{"compound": "Mg2Hg2S3Se", "space_group": "C2/m", "method": "LDA", "density of states within about 0.4 eV of the Fermi level [states/eV per atom]": 0.202}
{"compound": "Ru2Ir9Co", "space_group": "P4/mmm", "method": "SCAN+rVV10", "density of states within about 0.4 eV of the Fermi level [states/eV per atom]": 0.886, "spin polarisation near the Fermi level [%]": -1.73, "largest spin moment on one atom [μB]": 2.034}
{"compound": "PtNiSi2", "space_group": "Pm", "method": "LAK", "density of states within about 0.4 eV of the Fermi level [states/eV per atom]": 0.271}
{"compound": "VSe2", "space_group": "P-3m1", "system": "spins ferromagnetic", "method": "MS-PBEl", "density of states within about 0.4 eV of the Fermi level [states/eV per atom]": 0.543, "spin polarisation near the Fermi level [%]": 52.17, "largest spin moment on one atom [μB]": 1.214}
{"compound": "Cd2SnHg3Te6", "space_group": "Cm", "method": "SG4", "density of states within about 0.4 eV of the Fermi level [states/eV per atom]": 0.384}
{"compound": "MnRu2Li", "space_group": "R-3m", "method": "TASK", "density of states within about 0.4 eV of the Fermi level [states/eV per atom]": 0.941, "largest spin moment on one atom [μB]": 3.025}
{"compound": "LuCrB4", "space_group": "Cmmm", "method": "vdW-DF-cx", "density of states within about 0.4 eV of the Fermi level [states/eV per atom]": 0.219}
{"compound": "ZnMoN2", "space_group": "P-3m1", "method": "r2SCAN", "density of states within about 0.4 eV of the Fermi level [states/eV per atom]": 0.328, "energy relative to the P63/mmc order [meV/atom]": 319.2}
{"compound": "Ta3Nb2CrC6", "space_group": "P3m1", "method": "MS-PBEl", "density of states within about 0.4 eV of the Fermi level [states/eV per atom]": 0.307, "spin polarisation near the Fermi level [%]": -1.50, "largest spin moment on one atom [μB]": 2.229}
{"compound": "BeAg2SnTe4", "space_group": "Fmm2", "method": "LDA", "density of states within about 0.4 eV of the Fermi level [states/eV per atom]": 0.303}
{"compound": "HfTaTeSSe2", "space_group": "C2/m", "system": "+1.6% biaxial strain in the (010) plane", "method": "TM", "density of states within about 0.4 eV of the Fermi level [states/eV per atom]": 0.400}
{"compound": "Ga3B2SbN3As3", "space_group": "P31m", "system": "at 4.5 GPa", "method": "LAK", "density of states within about 0.4 eV of the Fermi level [states/eV per atom]": 0.199}
{"compound": "VAu2", "space_group": "Cmcm", "method": "BEEF-vdW", "density of states within about 0.4 eV of the Fermi level [states/eV per atom]": 0.885, "largest spin moment on one atom [μB]": 2.015}
{"compound": "NiAlCl6", "space_group": "C2/m", "method": "rev-vdW-DF2", "density of states within about 0.4 eV of the Fermi level [states/eV per atom]": 0.356, "spin polarisation near the Fermi level [%]": 81.92, "largest spin moment on one atom [μB]": 0.675}
{"compound": "Ti2CuAl3", "space_group": "P6_3/mmc", "system": "+3.6% shear strain between [11-20] and [0001]", "method": "r2SCAN", "density of states within about 0.4 eV of the Fermi level [states/eV per atom]": 0.530, "spin polarisation near the Fermi level [%]": -31.93, "largest spin moment on one atom [μB]": 0.731}
{"compound": "NpNi2Pb2", "space_group": "I4/mmm", "method": "HLE17", "density of states within about 0.4 eV of the Fermi level [states/eV per atom]": 1.063, "largest spin moment on one atom [μB]": 4.539}